Calculated properties

formula & case & theory & remark & isotropic ¹⁹³Ir hyperfine coupling a [MHz] \\
\hline
cassiterite (stannic oxide) & Ir$_\text{Sn}$ defect, charge +2, spin 1/2, about D2h symmetry, nucleus: Ir with 6 O at 1.87 to 1.95 Å, part of the defect and with the most spin & HSE06 & transition-metal guests' couplings missed their lab check; much of the isotropic part may be the PAW potential's error; the PAW potential made test molecules' isotropic parts too large; the orbital term is left out, and may be large; the isotropic part lacks core polarization; in a test radical the isotropic part was over 25% off the all-electron value & -88.1 \\